- w-AlN:Lu with Lu at 50% of cation sites, zero stress, one Al₂₄Lu₂₄N₄₈ special quasirandom structure (SQS), single-domain: HSE06 (remark: the same calculation in r2SCAN+rVV10 missed its lab check) piezoelectric modulus d33 39.5 pm/V, piezoelectric modulus d31 -15.8 pm/V, piezoelectric modulus d15 -1.8 pm/V, effective d33,f of a film clamped by its substrate, along c 16.45 pm/V
- polar orthorhombic (Pca21) HfO2 with Gd on 12.5% of the cation sites, Si on 6.25% of the cation sites and compensating vacancies on 3.12% of the O sites, stress-free, one quasi-random Hf26Gd4Si2O62 cell, single domain, axis 1 the long one and 3 along the polarization as counted from fluorite: r2SCAN (remark: not checked against measurements; the polar phase is strongly distorted; functionals disagree widely) piezoelectric modulus d33 -0.9 pm/V, effective d33,f of a film clamped by its substrate, along c -3.15 pm/V
- wurtzite Al0.75Sc0.25N with C on 2.08% of the anion sites and O on 2.08% of the anion sites, stress-free, one quasi-random Al36Sc12CN46O cell, single domain: r2SCAN+rVV10 (remark: this method missed its lab check) piezoelectric modulus d33 16.0 pm/V, piezoelectric modulus d31 -5.8 pm/V, piezoelectric modulus d15 -2.4 pm/V, effective d33,f of a film clamped by its substrate, along c 9.89 pm/V
- wurtzite GaN with Zn on 4.17% of the cation sites and Sn on 4.17% of the cation sites, stress-free, one quasi-random Ga44Zn2Sn2N48 cell, single domain: HSE06 (remark: the same calculation in r2SCAN+rVV10 missed its lab check) piezoelectric modulus d33 2.8 pm/V, piezoelectric modulus d31 -1.4 pm/V, piezoelectric modulus d15 -3.2 pm/V, effective d33,f of a film clamped by its substrate, along c 2.09 pm/V